DFT results

We ran r2SCAN+rVV10 on monoclinic (P21/c) ZrO2 with Te on 6.25% of the cation sites (stress-free, one quasi-random Zr30Te2O64 cell) and found that its Born effective charge Z* of Te (average) is 5.42 e, its Born effective charge Z* of Zr (average) is 5.33 e and its Born effective charge Z* of O (average) is -2.67 e.
When polar orthorhombic (Pca21) Hf0.5Zr0.5O2 with Te on 3.12% of the cation sites (stress-free, one quasi-random Zr16Hf15TeO64 cell) is calculated with r2SCAN+rVV10, the Born effective charge Z* of Te (average) is 5.55 e, the Born effective charge Z* of Hf (average) is 5.27 e, the Born effective charge Z* of Zr (average) is 5.34 e and the Born effective charge Z* of O (average) is -2.66 e.
We ran r2SCAN+rVV10 on Te-doped tetragonal HfO$_{2}$ (P42/nmc) with 12.5% of the cation sites substituted (stress-free, one quasi-random Hf28Te4O64 cell) (remark: the tetragonal cell is distorted, and is tetragonal only on average) and found that its Born effective charge Z* of Te (average) is 5.12 e, its Born effective charge Z* of Hf (average) is 5.25 e and its Born effective charge Z* of O (average) is -2.62 e.
We ran r2SCAN+rVV10 on polar orthorhombic (Pca21) HfO2 with Te on 6.25% of the cation sites (stress-free, one quasi-random Hf30Te2O64 cell) and found that its Born effective charge Z* of Te (average) is 5.50 e, its Born effective charge Z* of Hf (average) is 5.23 e and its Born effective charge Z* of O (average) is -2.63 e.
When monoclinic (P21/c) HfO2 with Te on 3.12% of the cation sites (stress-free, one quasi-random Hf31TeO64 cell) is calculated with r2SCAN+rVV10, the Born effective charge Z* of Te (average) is 5.48 e, the Born effective charge Z* of Hf (average) is 5.15 e and the Born effective charge Z* of O (average) is -2.58 e.